Calculated properties

Formula  System  Method  Remark  Fermi-referenced Mo 3d5/2 XPS binding energy calibrated to a single measured peak [eV]  ΔBE(Mo 3d5/2) vs. the substrate peak [eV]
Mo(110), with half a layer of O in threefold hollows (2×1)  surface Mo atom (bonded to 2 O and 10 Mo, and to N of the adsorbate; 1.1 Å below the adsorbate-free surface's top heavy atom; one of 2 alike) beside reacted Ta(NMe2)5 (split into C8H24N4Ta (on Mo and O) and C2H6N (on Mo)), coverage 0.89 per nm²  RPBE ΔSCF on r2SCAN+rVV10 geometries  its lab check passed, but had no case like this; other products may be lower  228.28  0.38